First-principles data

Task: estimate the HSE06 on r2SCAN geometries result for an O atom (bonded to 3 In; 3.97 Å from the defect) at an O vacancy holding two H (charge 0; as two H on metals; the missing O was bonded to 2 In, 1 Ga and 1 Zn; nearest metals Zn at 2.0 Å, Ga at 2.4 Å, In at 2.5 Å, In at 2.5 Å and Ga at 3.3 Å) in InGaZnO4 in a low-density amorphous state at 4.75 g/cm³ (remark: such values missed their lab check; a learned potential made the glass).
Answer: nuclear quadrupole coupling constant C_Q of ¹⁷O 3.10 MHz

Q: What does r²SCAN give for an O atom (bonded to 2 In, 1 Ga and 1 Zn at 1.87 to 2.26 Å) in amorphous In-Ga-Zn oxide (In:Ga:Zn = 2:1:1) (defect-free, quenched sample 3) (remark: such values missed their lab check; a learned potential made the glass)?
A: The nuclear quadrupole coupling constant C_Q of ¹⁷O is 2.28 MHz and the quadrupolar asymmetry parameter ηQ is 0.69.

Q: What does r²SCAN give for an O atom (bonded to 2 Ga and 1 Zn; 3.56 Å from the defect) at an O vacancy holding one H (charge +1; as H on metal; the missing O was bonded to 1 In, 1 Ga and 2 Zn; nearest metals Ga at 1.8 Å, Zn at 1.9 Å, In at 2.4 Å, Zn at 2.6 Å and Ga at 3.6 Å) in non-crystalline In–Ga–Zn oxide with [In]:[Ga]:[Zn] = 1:3:2 (remark: such values missed their lab check; a learned potential made the glass)?
A: The nuclear quadrupole coupling constant C_Q of ¹⁷O is 5.75 MHz and the quadrupolar asymmetry parameter ηQ is 0.68.

Task: estimate the LAK on r2SCAN geometries result for an O atom (bonded to 2 In and 1 Ga; 3.62 Å from the defect) at interstitial H (charge -1; as a hydroxyl; nearest metals In at 2.6 Å, In at 2.8 Å, Ga at 2.9 Å, Ga at 3.0 Å and Ga at 3.4 Å) in a-In-Ga-O (cation ratio In:Ga = 1:2) (remark: such values missed their lab check; a learned potential made the glass; metals trap two of the electrons, and in HSE06 such forms are almost never as stable as charge +1).
Answer: nuclear quadrupole coupling constant C_Q of ¹⁷O 4.72 MHz

Q: What does r²SCAN give for an O atom (bonded to 1 In and 2 Zn; to 2 In and 2 Zn without the defect; 2.76 Å from the defect) at interstitial H (charge -1; as a hydroxyl; nearest metals In at 2.7 Å, In at 2.8 Å, In at 2.8 Å, Ga at 2.9 Å and Zn at 3.3 Å) in amorphous In-Ga-Zn oxide (In:Ga:Zn = 3:1:2) (remark: such values missed their lab check; a learned potential made the glass; it may ionize in a larger cell; metals trap two of the electrons, and in HSE06 such forms are almost never as stable as charge +1)?
A: The nuclear quadrupole coupling constant C_Q of ¹⁷O is 2.75 MHz and the quadrupolar asymmetry parameter ηQ is 0.79.

Q: What does LAK on r2SCAN geometries give for an O atom (bonded to 1 In and 2 Ga; 3.03 Å from the defect) at an O vacancy holding one H (charge +1; as H on metal; the missing O was bonded to 3 In and 1 Ga; nearest metals Ga at 1.8 Å, In at 2.3 Å, In at 2.4 Å, Ga at 3.2 Å and In at 3.3 Å) in amorphous In-Ga oxide (In:Ga = 1:1) (remark: such values missed their lab check; a learned potential made the glass)?
A: The nuclear quadrupole coupling constant C_Q of ¹⁷O is 5.46 MHz.